Crystal	Symmetry	Method	Result
BaC2	C2/c	r²SCAN	5p orbital population per Ba atom (occupied states) 6.0; occupied Ba 5p band centre relative to the VBM -11.17 eV; 2p orbital population per C atom (occupied states) 3.3; occupied C 2p band centre relative to the VBM -1.39 eV
orthorhombic Au₃InLa	Cmcm	r²SCAN	5s orbital population per In atom (occupied states) 1.4; DOS-weighted average of E − E_F over occupied In 5s states -5.20 eV; 5p orbital population per In atom (occupied states) 2.0; DOS-weighted average of E − E_F over occupied In 5p states -3.62 eV
orthorhombic AgAu₆Mg₅	Immm	r²SCAN	4d orbital population per Ag atom (occupied states) 9.9; DOS-weighted average of E − E_F over occupied Ag 4d states -4.73 eV; 5d orbital population per Au atom (occupied states) 9.8; DOS-weighted average of E − E_F over occupied Au 5d states -4.96 eV
monoclinic Ba₂P₃Pt	P2₁/c	r²SCAN+rVV10	5p orbital population per Ba atom (occupied states) 6.0; DOS-weighted average of E − E_F over occupied Ba 5p states -13.58 eV; 5d orbital population per Pt atom (occupied states) 9.1; DOS-weighted average of E − E_F over occupied Pt 5d states -3.59 eV; 3p orbital population per P atom (occupied states) 4.0; DOS-weighted average of E − E_F over occupied P 3p states -3.59 eV
ScNb2Pd9	I4/mmm	r²SCAN	3d orbital population per Sc atom (occupied states) 1.7; DOS-weighted average of E − E_F over occupied Sc 3d states -2.35 eV; 4d orbital population per Nb atom (occupied states) 4.0; DOS-weighted average of E − E_F over occupied Nb 4d states -3.03 eV; 4d orbital population per Pd atom (occupied states) 9.2; DOS-weighted average of E − E_F over occupied Pd 4d states -3.19 eV
rhombohedral Cl₆Na₂PbTl	R3	r²SCAN+rVV10	6s orbital population per Tl atom (occupied states) 1.5; occupied Tl 6s band centre relative to the VBM -4.36 eV; 6p orbital population per Tl atom (occupied states) 1.1; 6s orbital population per Pb atom (occupied states) 1.9; occupied Pb 6s band centre relative to the VBM -6.69 eV; 6p orbital population per Pb atom (occupied states) 1.2
cubic CuZn₂Zr	F4̄3m	r²SCAN	4d orbital population per Zr atom (occupied states) 3.9; DOS-weighted average of E − E_F over occupied Zr 4d states -2.61 eV; 3d orbital population per Cu atom (occupied states) 9.7; DOS-weighted average of E − E_F over occupied Cu 3d states -3.68 eV; 3d orbital population per Zn atom (occupied states) 9.9; DOS-weighted average of E − E_F over occupied Zn 3d states -7.82 eV
LaPdBi2	I4/mmm	r²SCAN+rVV10	5d orbital population per La atom (occupied states) 2.1; 4f orbital population per La atom (occupied states) 0.2; DOS-weighted average of E − E_F over occupied La 4f states -1.64 eV; 4d orbital population per Pd atom (occupied states) 9.3; DOS-weighted average of E − E_F over occupied Pd 4d states -3.01 eV; 6s orbital population per Bi atom (occupied states) 1.7
trigonal LaPt₂Si₂Y	P3̄m1	r²SCAN	5d orbital population per La atom (occupied states) 2.0; DOS-weighted average of E − E_F over occupied La 5d states -2.45 eV; 4f orbital population per La atom (occupied states) 0.2; DOS-weighted average of E − E_F over occupied La 4f states -1.81 eV; 4d orbital population per Y atom (occupied states) 1.9; DOS-weighted average of E − E_F over occupied Y 4d states -2.74 eV
orthorhombic AuPSe	Pca2₁	r²SCAN+rVV10	5d orbital population per Au atom (occupied states) 9.4; occupied Au 5d band centre relative to the VBM -5.01 eV; 3p orbital population per P atom (occupied states) 3.4; occupied P 3p band centre relative to the VBM -3.72 eV; 4p orbital population per Se atom (occupied states) 4.4; occupied Se 4p band centre relative to the VBM -3.89 eV
hexagonal Ba₅F₂₀Nb₃O₃	P6₃/m	r²SCAN	2p orbital population per F atom (occupied states) 5.6; occupied F 2p band centre relative to the VBM -1.90 eV
hexagonal Ga₃Mg₃NiPd₂	P6̄2m	r²SCAN	3d orbital population per Ni atom (occupied states) 8.9; DOS-weighted average of E − E_F over occupied Ni 3d states -1.98 eV; 4d orbital population per Pd atom (occupied states) 9.5; DOS-weighted average of E − E_F over occupied Pd 4d states -3.38 eV; 4s orbital population per Ga atom (occupied states) 1.4; DOS-weighted average of E − E_F over occupied Ga 4s states -6.37 eV
monoclinic Ga₂PV₈	C2/m	r²SCAN	3p orbital population per P atom (occupied states) 3.7; DOS-weighted average of E − E_F over occupied P 3p states -4.79 eV
triclinic F₇HIRb	P1̄	r²SCAN	2p orbital population per F atom (occupied states) 5.5; occupied F 2p band centre relative to the VBM -2.73 eV
Ag2Zn3	Immm	r²SCAN	4d orbital population per Ag atom (occupied states) 9.9; DOS-weighted average of E − E_F over occupied Ag 4d states -5.25 eV; 3d orbital population per Zn atom (occupied states) 10; DOS-weighted average of E − E_F over occupied Zn 3d states -7.79 eV
C23H28NO3P	P1	r²SCAN+rVV10	2p orbital population per C atom (occupied states) 2.9; occupied C 2p band centre relative to the VBM -4.68 eV; 1s orbital population per H atom (occupied states) 0.7; occupied H 1s band centre relative to the VBM -5.13 eV; 3p orbital population per P atom (occupied states) 1.2; occupied P 3p band centre relative to the VBM -6.65 eV